Calculated properties

- single Ru adatom on Mo(110) with 0.25 ML Pt substituted into the top layer: r2SCAN+rVV10 (remark: the added element's arrangement is assumed) minimum adatom–Mo distance at the TS of the lowest-barrier hop 2.18 Å, saddle-point height over the outermost atom of the clean surface, lowest-energy hopping path 1.79 Å, q_Bader at the saddle point of the easiest hop -0.29 e, magnitude of the adatom's Hirshfeld spin moment at the transition state of the lowest-barrier hop 0.00 μ_B